Calculated properties

[DFT-r2SCAN] CaMg4Si3 (P4/mmm): ε1 at 633 nm = 21, Im(ε) at 633 nm = 13
[DFT-r2SCAN] HfRuAl (P-62m): ε1 at 633 nm = 10, Im(ε) at 633 nm = 17
[DFT-r2SCAN] MgPd4Pt3 (C2/m): ε1 at 633 nm = -14, Im(ε) at 633 nm = 21
[DFT-r2SCAN] Fe6Zn2B (Fm-3m): ε1 at 633 nm = -6.9, Im(ε) at 633 nm = 21
[DFT-r2SCAN] AlCu2La (R-3m): ε1 at 633 nm = -8.4, Im(ε) at 633 nm = 11
[DFT-r2SCAN] AsMg2 (I4/mmm): ε1 at 633 nm = 23, Im(ε) at 633 nm = 12
[DFT-r2SCAN] MgRhTe (F-43m): ε1 at 633 nm = 2.5, Im(ε) at 633 nm = 5.4
[DFT-r2SCAN] AsMg2Ru2 (P4/mbm): ε1 at 633 nm = 13, Im(ε) at 633 nm = 18